DFT results

Formula & Space group & System & Functional & Remark & Result \\
\hline
AuW & Pm-3m & - & r²SCAN & - & mean distance to the closest neighbouring atom 2.783 Å; mean Au–neighbor distance (8 nearest neighbors) 2.783 Å; mean W–neighbor distance (8 nearest neighbors) 2.783 Å \\
ordered AlSb$_{0.5}$As$_{0.5}$ & P4mm & 2D sheet, 4-layer & PBE+D3(BJ) & - & mean distance to the closest neighbouring atom 2.611 Å; vertical distance between the top and bottom atoms 20.05 Å; average layer spacing d$_{avg}$ 5.561 Å \\
CuNa$_{2}$O$_{2}$ & Immm & (010) facet, film thickness 6.8 Å & PBE & - & mean distance to the closest neighbouring atom 2.091 Å; film thickness (nucleus to nucleus) 4.599 Å; separation of the closest pair of atoms 1.972 Å \\
Sc2InN3 & P21/m & (100) surface, 11.1 Å film & PBEsol & - & mean distance to the closest neighbouring atom 2.151 Å; film thickness (nucleus to nucleus) 9.771 Å; separation of the closest pair of atoms 1.995 Å \\
B27 TiSi & - & (001) facet, film thickness 10.0 Å & PBE & - & mean distance to the closest neighbouring atom 2.469 Å; film thickness (nucleus to nucleus) 9.193 Å; separation of the closest pair of atoms 2.383 Å \\
pilsenite (Bi$_{4}$Te$_{3}$) & R-3m & (11-20) facet, film thickness 6.7 Å & PBEsol & - & mean distance to the closest neighbouring atom 3.017 Å; film thickness (nucleus to nucleus) 4.497 Å; separation of the closest pair of atoms 2.977 Å \\
K2RbCl3 & I4/mmm & (110) surface, 9.5 Å film & PBEsol & - & mean distance to the closest neighbouring atom 3.123 Å; film thickness (nucleus to nucleus) 6.520 Å; separation of the closest pair of atoms 3.083 Å \\
Al$_{6}$TaTi & C2/m & (010) facet, film thickness 3.8 Å & PBEsol & - & mean distance to the closest neighbouring atom 2.664 Å; film thickness (nucleus to nucleus) 2.090 Å; separation of the closest pair of atoms 2.623 Å \\
Al2MnCu & P4/mmm & (110) surface, 8.0 Å film & PBE & - & mean distance to the closest neighbouring atom 2.567 Å; film thickness (nucleus to nucleus) 6.153 Å; separation of the closest pair of atoms 2.555 Å \\
InPd$_{2}$Lu$_{2}$ & P4/mbm & (100) facet, film thickness 11.4 Å & r²SCAN & - & mean distance to the closest neighbouring atom 2.821 Å; film thickness (nucleus to nucleus) 9.852 Å; separation of the closest pair of atoms 2.745 Å \\
ordered Ba$_{1.5}$Sr$_{0.5}$Bi & Immm & (100) facet, film thickness 8.0 Å & PBE & - & mean distance to the closest neighbouring atom 3.600 Å; film thickness (nucleus to nucleus) 6.810 Å; separation of the closest pair of atoms 3.413 Å \\
rock-salt TiC & - & (110) facet, film thickness 4.6 Å & PBEsol & - & mean distance to the closest neighbouring atom 2.113 Å; film thickness (nucleus to nucleus) 3.047 Å; separation of the closest pair of atoms 2.076 Å \\
NbAs2 & C2/m & (100) surface, 8.2 Å film & PBE & - & mean distance to the closest neighbouring atom 2.639 Å; film thickness (nucleus to nucleus) 6.477 Å; separation of the closest pair of atoms 2.583 Å \\
orthorhombic perovskite InLaO$_{3}$ & - & (100) facet, film thickness 8.9 Å & PBEsol & - & mean distance to the closest neighbouring atom 2.163 Å; film thickness (nucleus to nucleus) 7.663 Å; separation of the closest pair of atoms 2.074 Å \\
Mo$_{2}$W$_{3}$Nb$_{2}$ & C2/m & (100) facet, film thickness 14.8 Å & LDA & - & mean distance to the closest neighbouring atom 2.673 Å; film thickness (nucleus to nucleus) 13.81 Å; separation of the closest pair of atoms 2.622 Å \\
TiSSe & P6$_{3}$mc & 2D sheet, 2-layer & PBE+D3(BJ) & - & mean distance to the closest neighbouring atom 2.470 Å; vertical distance between the top and bottom atoms 9.239 Å; average layer spacing d$_{avg}$ 6.114 Å \\
ZnGeN$_{2}$ & R3m & (11-20) facet, film thickness 4.8 Å & PBEsol & - & mean distance to the closest neighbouring atom 1.824 Å; film thickness (nucleus to nucleus) 3.597 Å; separation of the closest pair of atoms 1.745 Å \\
CdCl$_{2}$ & R-3m & 2D sheet, 1-layer-thick film & PBE+D3(BJ) & - & mean distance to the closest neighbouring atom 2.661 Å; vertical distance between the top and bottom atoms 2.916 Å; cell parameter a 3.855 Å \\
Ga$_{2}$InSb$_{3}$ & Cm & (010) facet, film thickness 6.7 Å & r²SCAN & - & mean distance to the closest neighbouring atom 2.685 Å; film thickness (nucleus to nucleus) 5.126 Å; separation of the closest pair of atoms 2.651 Å \\
ordered Sn$_{0.5}$Ge$_{0.5}$O$_{2}$ & Cmmm & (100) facet, film thickness 16.3 Å & PBE & - & mean distance to the closest neighbouring atom 1.935 Å; film thickness (nucleus to nucleus) 15.88 Å; separation of the closest pair of atoms 1.818 Å \\
CoMnS$_{2}$ & R-3m & (11-20) facet, film thickness 6.8 Å & PBEsol & doubtful & mean distance to the closest neighbouring atom 2.197 Å; film thickness (nucleus to nucleus) 5.854 Å; separation of the closest pair of atoms 2.169 Å \\
C1b MnNiSb & - & (110) facet, film thickness 10.4 Å & PBE & - & mean distance to the closest neighbouring atom 2.504 Å; film thickness (nucleus to nucleus) 8.574 Å; separation of the closest pair of atoms 2.400 Å \\
SnCd$_{2}$O$_{4}$ & - & thin (010)-oriented layer, ca. 10 Å thick, outermost cadmium exchanged for magnesium & PBEsol & - & mean distance to the closest neighbouring atom 2.051 Å; vertical distance between the top and bottom atoms 8.216 Å; shortest interatomic distance between a substituted site and the remainder of the film 1.917 Å \\
ordered In$_{0.4}$Ga$_{0.6}$As & R3m & (11-20) facet, film thickness 6.3 Å & PBE & - & mean distance to the closest neighbouring atom 2.517 Å; film thickness (nucleus to nucleus) 4.897 Å; separation of the closest pair of atoms 2.460 Å \\